First-principles data

At the r2SCAN+U+rVV10 level, tetragonal MnFeI4 (P-42c, no. 112) shows a mean net atomic charge of Mn from Bader analysis of 1.16 e, a mean net atomic charge of Fe from Bader analysis of 1.03 e and a mean net atomic charge of I from Bader analysis of -0.55 e.

According to HSE06 hybrid DFT, tetragonal Ca8Zn3CoSi8O28 (P-4, no. 81) has a magnitude of the largest Co magnetic moment within atomic spheres of 2.51 μ_B.

According to r2SCAN meta-GGA, tetragonal Rh2TiSb (I4/mmm, no. 139) has a ħω_p (intraband, unscreened) of 3.05 eV, a lowest of the three principal unscreened plasma energies of 2.77 eV, a lowest plasmon frequency of 21.78 eV, a fraction of incident sunlight absorbed by an opaque specimen of 47 %, a visible light transmittance of a 10 nm film of 19 % and a width of the energy range where the principal components of Re ε differ in sign of 0.00 eV.

According to r2SCAN meta-GGA, tetragonal Sc2IrPd (P4/mmm, no. 123) has a CIELAB lightness L* of 74, an a* coordinate in CIELAB color space of 0.00, a CIELAB b* of 16 and a C* (CIELAB color) of 16.

According to r2SCAN+rVV10, orthorhombic KLi2Bi (Pmmn, no. 59) has a VB1–VB2 splitting of 0.46 eV.

According to HSE06 hybrid DFT, tetragonal FePd9Cu2 (P4/mmm, no. 123) has a calculated bandgap of 0.00 eV.

At the r2SCAN meta-GGA level, tetragonal La2MgNi2 (P4/mbm, no. 127) shows a width of the energy range where the principal components of Re ε differ in sign of 0.00 eV and an average imaginary part of the interband relative permittivity (800–2500 nm) of 45.

At the r2SCAN+rVV10 level, SeF4 (P212121) shows a Pugh ratio (K/G) of 3.50, a longitudinal acoustic velocity of 2.29 km/s, a shear wave velocity of 1.04 km/s, an average sound velocity of 1.17 km/s, a ΘD of 143 K and a minimum lattice thermal conductivity κ_min of 0.41 W m-1 K-1.

At the r2SCAN meta-GGA level, Y7Ag3 (P63mc) shows a ΔEf of -0.15 eV atom⁻¹.

At the r2SCAN+U level, trigonal RbLiNpBr6 (P-31c, no. 163) shows a ΔEf of -1.76 eV atom⁻¹.

At the r2SCAN meta-GGA level, monoclinic HfAu6In (C2/m, no. 12) shows an In quadrupolar coupling magnitude of 116 MHz and a highest pure quadrupole resonance frequency of indium of 19.4 MHz.

According to r2SCAN meta-GGA, orthorhombic Zr3Ir2PdZnGa2 (Amm2, no. 38) has a principal EFG component Vzz at the Pd site of 6.72 ×10²¹ V/m², an EFG asymmetry (Pd) of 0.17, a Pd quadrupolar coupling magnitude of 107 MHz, a highest pure quadrupole resonance frequency of palladium of 32.0 MHz, a principal EFG component Vzz at the Zn site of 2.84 ×10²¹ V/m² and an EFG asymmetry (Zn) of 0.58.